Calculations on hexagonal Pt3SrSi2 in P6/mmm, #191 with HSE yield a density of states within about 0.4 eV of the Fermi level of 0.382 states/eV per atom.
Calculations on K2TaNbO6 in Cm with DD-PBE0 yield a theoretical widest gap near the Fermi level of 3.897 eV and a theoretical gap between filled and empty levels of 3.897 eV. Experimentally, KTa0.5Nb0.5O3 (alloy) has a band gap of 3.6 eV.